formula  space group  functional  result
HfRh8Sb2  Immm  r²SCAN  density of states at the Fermi energy including spin-orbit interaction 0.69 per eV per atom
BiCrBO5  C2/c  r2SCAN+U  density of states at the Fermi energy including spin-orbit interaction 0.17 per eV per atom
La3Pt4Sn4  Immm  r²SCAN  density of states at the Fermi energy including spin-orbit interaction 0.58 per eV per atom
Mg4PtZn  F-43m  r²SCAN  density of states at the Fermi energy including spin-orbit interaction 0.36 per eV per atom; E_coh (SOC) 2.65 eV per atom
Ca2Pd3Sn4  Cmce  r²SCAN  density of states at the Fermi energy including spin-orbit interaction 0.40 per eV per atom
Ca3Hf2ZrAs6  C2/m  r²SCAN  density of states at the Fermi energy including spin-orbit interaction 0.12 per eV per atom
ZrAu4In  Cmmm  r²SCAN  density of states at the Fermi energy including spin-orbit interaction 0.17 per eV per atom
Sr2Y4Sb3N2  I4/mmm  r2SCAN+rVV10  density of states at the Fermi energy including spin-orbit interaction 0.25 per eV per atom
BaAuGa  P213  r²SCAN  density of states at the Fermi energy including spin-orbit interaction 0.23 per eV per atom
Sr2Pd2Pt  Immm  r²SCAN  density of states at the Fermi energy including spin-orbit interaction 0.29 per eV per atom
PdAu2Sn2Sb2  C2/m  r²SCAN  density of states at the Fermi energy including spin-orbit interaction 0.43 per eV per atom
BaAg4Sb3  P4/mmm  r2SCAN+rVV10  density of states at the Fermi energy including spin-orbit interaction 0.28 per eV per atom
HfCoCuIn  F-43m  r²SCAN  density of states at the Fermi energy including spin-orbit interaction 0.32 per eV per atom
La6Co13Sb  I4/mcm  r²SCAN  density of states at the Fermi energy including spin-orbit interaction 0.72 per eV per atom
ThAl  Cmcm  r²SCAN  density of states at the Fermi energy including spin-orbit interaction 0.67 per eV per atom
Cs4Np3O10  I4/mmm  r²SCAN  density of states at the Fermi energy including spin-orbit interaction 0.17 per eV per atom
Fe3Sn4  C2/m  r²SCAN  density of states at the Fermi energy including spin-orbit interaction 0.48 per eV per atom
Nb2NiTe6  C2/m  r2SCAN+rVV10  density of states at the Fermi energy including spin-orbit interaction 0.27 per eV per atom
Y2Zr5Ir3  Cmc21  r²SCAN  density of states at the Fermi energy including spin-orbit interaction 0.91 per eV per atom; E_coh (SOC) 6.22 eV per atom
Hf2PdP2  P63/mmc  r²SCAN  density of states at the Fermi energy including spin-orbit interaction 0.17 per eV per atom
UCo3  R-3m  r²SCAN  density of states at the Fermi energy including spin-orbit interaction 1.08 per eV per atom
MgAu5In4  P1  r²SCAN  density of states at the Fermi energy including spin-orbit interaction 0.32 per eV per atom
SrAu2Bi3  C2/m  r2SCAN+rVV10  density of states at the Fermi energy including spin-orbit interaction 0.50 per eV per atom
Sc4Pd2AuGa  R-3m  r²SCAN  density of states at the Fermi energy including spin-orbit interaction 0.60 per eV per atom
Pd2Pt  I4/mmm  r²SCAN  density of states at the Fermi energy including spin-orbit interaction 1.58 per eV per atom
Pd5CuAu6  Immm  r²SCAN  density of states at the Fermi energy including spin-orbit interaction 0.44 per eV per atom
Fe2Pd9Sb  P4/mmm  r²SCAN  density of states at the Fermi energy including spin-orbit interaction 0.56 per eV per atom
La2Ni2Ir  Immm  r²SCAN  density of states at the Fermi energy including spin-orbit interaction 0.90 per eV per atom; E_coh (SOC) 5.11 eV per atom
ThAu2Si2  I4/mmm  r²SCAN  density of states at the Fermi energy including spin-orbit interaction 0.29 per eV per atom
UMn4P2  P42/mnm  r²SCAN  density of states at the Fermi energy including spin-orbit interaction 0.74 per eV per atom
Ca6IrZn2  P21/c  r²SCAN  density of states at the Fermi energy including spin-orbit interaction 0.64 per eV per atom; E_coh (SOC) 2.61 eV per atom
Mg2SnN  R-3m  r²SCAN  density of states at the Fermi energy including spin-orbit interaction 0.25 per eV per atom